At the LDA (VWN) level, InGaN2 (P3m1, #156) (under biaxial strain of +2.4% in the (0001) plane) shows a mh* (harmonic average over directions) of 0.143 m0. Experimentally, ZnGeP2 (I-42d) has a hole mass of 0.5 m_e (260 to 430 K, transport). At the PBEsol level, chalcopyrite zinc germanium diphosphide (I-42d, #122) shows a mh* (harmonic average over directions) of 0.185 m0, a VRH shear modulus G of 51.23 GPa, a Young's modulus (Voigt–Reuss–Hill average) of 127.5 GPa, a C11 of 130.2 GPa and a C12 of 58.90 GPa. At the LDA level, ilmenite-type magnesium metagermanate (under 4 GPa pressure) shows a mh* (harmonic average over directions) of 1.925 m0. According to LDA, calcite-type scandium orthoborate (under 3 GPa pressure) (remark: doubtful) has a mh* (harmonic average over directions) of 1.629 m0. At the PBE+SOC level, antifluorite dilithium selenide (under biaxial strain of +1.5% in the (001) plane) shows a mh* (harmonic average over directions) of 0.587 m0. At the WC+SOC level, B1 calcium monoselenide (under 6 GPa pressure) shows a mh* (harmonic average over directions) of 0.341 m0. In experiments on ZnS (cubic, F-43m) at ambient pressure, the C11 is 104 GPa (single crystal). In experiments on ZnS (sphalerite, F-43m) at ambient pressure, the C12 is 65 GPa (single crystal, 298 K). In experiments on ZnS (zincblende, F-43m) at ambient pressure, the hole mass is 0.59 m_e (300 K) and the Young's modulus is 75 GPa. In experiments on ZnS (β, F-43m) at ambient pressure, the shear modulus is 31.2 GPa. At the PBEsol level, zinc-blende ZnS (F-43m) (at 7.5 GPa) shows a mh* (harmonic average over directions) of 0.362 m0, a VRH shear modulus G of 32.71 GPa, a Young's modulus (Voigt–Reuss–Hill average) of 89.40 GPa, a C11 of 136.7 GPa and a C12 of 99.37 GPa. According to PBEsol, MgAl2Se4 spinel has a mh* (harmonic average over directions) of 0.618 m0, a VRH shear modulus G of 27.50 GPa, a Young's modulus (Voigt–Reuss–Hill average) of 72.68 GPa, a C11 of 85.97 GPa and a C12 of 58.65 GPa. According to PBEsol, Al2PSb (P-4m2, #115) (under 1 GPa pressure) has a mh* (harmonic average over directions) of 0.239 m0. According to revPBE, Sn3Si5 (P-43m, #215) has a mh* (harmonic average over directions) of 0.157 m0. At the PBE level, rock-salt NaCl shows a mh* (harmonic average over directions) of 1.370 m0. According to PBE, zinc silicon nitride (ZnSiN2) (R-3m, #166) (under biaxial strain of +1.6% in the (0001) plane) has a mh* (harmonic average over directions) of 0.689 m0, an elastic strain energy of 7.901 meV atom⁻¹ and a mean in-plane stress σ∥ (positive = tensile) of 8.914 GPa. At the GLLB-SC level, tetragonal lead(II) titanate (P4mm, #99) (under 5 GPa pressure) shows a mh* (harmonic average over directions) of 0.501 m0. When InP (F-43m) is measured, the hole mass is 0.6 m_e (298 K, density-of-states). At the PW91 level, zinc-blende indium monophosphide shows a mh* (harmonic average over directions) of 0.117 m0. At the LDA level, PbGeSeTe (R3m) shows a mh* (harmonic average over directions) of 0.098 m0. At the PBE level, Sc2GaN3 (I4/mmm, #139) (-4.5% axial strain along [001] at fixed cross-section) shows a mh* (harmonic average over directions) of 0.366 m0. At the PBEsol level, RbYTe2 (R-3m, #166) shows a mh* (harmonic average over directions) of 0.317 m0, a VRH shear modulus G of 17.83 GPa, a Young's modulus (Voigt–Reuss–Hill average) of 44.64 GPa, a C11 of 55.49 GPa and a C12 of 15.50 GPa. At the LDA level, Sc2InN3 (I4/mmm, #139) (under biaxial strain of -0.75% in the (001) plane) (remark: doubtful) shows a mh* (harmonic average over directions) of 0.467 m0. According to vdW-DF-cx, GaAlSb2 (P-4m2, #115) has a mh* (harmonic average over directions) of 0.083 m0. Experimentally, unstrained GaP (F-43m) has a hole mass of 0.67 m_e (300 K). According to LDA, zinc-blende GaP (F-43m) (+1.2% biaxial strain in the (001) plane) has a mh* (harmonic average over directions) of 0.187 m0. At the r²SCAN+D3(BJ) level, defect chalcopyrite mercury selenogallate shows a mh* (harmonic average over directions) of 0.291 m0. At the r2SCAN level, β-trilithium antimonide shows a mh* (harmonic average over directions) of 0.303 m0. At the PBEsol level, MgZnO2 (P-4m2, #115) ((100) plane strained biaxially by +1.6%, remaining dimensions unchanged) shows a mh* (harmonic average over directions) of 0.779 m0, an elastic strain energy of 4.523 meV atom⁻¹ and a mean in-plane stress σ∥ (positive = tensile) of 4.518 GPa. Experiment gives unstrained SiC (3C, F-43m) a hole mass of 0.45 m_e. At the rSCAN level, β-carborundum (-2% strain applied along the [110] axis) shows a mh* (harmonic average over directions) of 0.478 m0.